First-principles data

| Compound | System | Method | Remark | Result |
|---|---|---|---|---|
| regular O atom near the interface of amorphous Al2O3 on ZnO(11-20) | 1.3 Å into the amorphous Al2O3 from interface 2, total charge +1, reaction: O-H → H on another O, sought towards the channel's middle | HSE06 | one path at one site in one model; not checked against measurements | reverse barrier 0.54 eV |
| dissociation of adsorbed SiF4 into adsorbed SiF3 and an adsorbed F atom on Si-terminated IrSi(011) (axes b < a < c) | - | harmonic transition-state theory on optB88-vdW//rev-vdW-DF2 | the same calculation in rev-vdW-DF2 missed its lab check on barriers | log10(k_1/s⁻¹), forward step, T = 200 °C 5.1; log10(k_1/s⁻¹), forward step, T = 300 °C 6.3; log10(k_1/s⁻¹), forward step, T = 400 °C 7.1; log10 k_b (s⁻¹ per site, unit coverages) at 300 °C -3.9; log₁₀ of the surface reaction probability per collision from the gas phase at 300 °C -6.1 |
| gas-phase dissociation CH3C≡CH⁺ → C2H⁺ + CH3 | parent molecule: propyne | ωB97M-V//ωB97X-D3(BJ) | not checked against measurements | energy of dissociation at 0 K 6.96 eV |
| H3O⁺-mediated Si–N hydrolysis in the SiN_x cluster model Si(NH2)2(OH)-NH2 in aqueous acid | 3 further explicit waters, etchant at 1 mol/L, associative path | r2SCAN-D4/SMD//B3LYP-D4 | this method missed its lab check; the change with temperature is unreliable; ωB97M-V's Si-N barriers are far below those from measured etch rates | log10 of the reaction rate per bond in 1/s from the Eyring equation at 80 °C with 1 M etchant 8.0; log10 of the reaction rate per bond in 1/s from the Eyring equation at 160 °C with 1 M etchant 9.1 |
| amorphous In-Ga-Zn-O (In:Ga:Zn = 10:1:1) | In atom (bonded to 6 O; 3.11 Å from the defect) at interstitial H (charge +1; as a hydroxyl; nearest metals In at 2.5 Å, In at 2.6 Å, In at 2.7 Å, In at 2.9 Å and In at 3.1 Å) | r2SCAN | such values missed their lab check, which had only other elements; a learned potential made the glass; includes a lasting rearrangement of the glass | ¹¹⁵In quadrupolar coupling constant C_Q -211 MHz; quadrupolar asymmetry parameter η_Q 0.67 |
| reaction 20 CoSi2(s) + Co(iPr-dad)2(g) → Si3N4(s) + 21 CoSi(s) + 16 SiC(s) + 16 H2(g) | iPr-dad: 1,4-diisopropyl-1,4-diazabutadiene | RPBE//rev-vdW-DF2 | this method missed its lab check, putting depositions too far uphill | ΔE_rxn (electronic) -5.83 eV; Gibbs reaction energy at 200 °C, all gases at 1 bar each -16.33 eV; Gibbs reaction energy at 300 °C, all gases at 1 bar each -17.81 eV; Gibbs reaction energy at 400 °C, all gases at 1 bar each -19.28 eV |
| underdense amorphous InGaZnO4 of density 5.24 g/cm³ | In atom (bonded to 5 O; 3.80 Å from the defect) at an O vacancy holding one H (charge +1; as H on metal; the missing O was bonded to 2 In and 1 Ga; nearest metals Ga at 1.8 Å, In at 2.3 Å, In at 2.4 Å, Ga at 3.3 Å and In at 3.4 Å) | r2SCAN | not checked against measurements; a learned potential made the glass; without the cell's charged background, about 0.2 eV higher per unit of positive charge; with the core hole its sign may differ | initial-state contribution to the In 1s binding energy shift from the average over In atoms in the defect-free film 0.13 eV; In 1s BE shift (initial state only, same atom, defective minus pristine) -0.21 eV |
| bare Cu(111) surface | reaction Ru(tmm)(CO)3 → Ru(tmm)(CO)2* + CO* (Ru(tmm)(CO)3 = tricarbonyl(trimethylenemethane)ruthenium) at a full inhibitor layer of benzenethiol (bound by PhSH → C6H5S* + ½ H2; 5.4 per nm²), less one molecule per cell,, 1.48 nm² cell, gas at 10 Pa | transition-state theory on rev-vdW-DF2//r2SCAN+rVV10 | not checked against measurements; a higher saddle may lie on the way; a lower path may exist; the inhibitors move aside, over an unknown barrier; the product can fall back, so it assumes a further step that takes 1 s; with estimated vibrations | log10(r_net / s⁻¹) per site at 150 °C, competing reactions neglected -54.9; log10(r_net / s⁻¹) per site at 250 °C, competing reactions neglected -46.9; log10(r_net / s⁻¹) per site at 350 °C, competing reactions neglected -41.5 |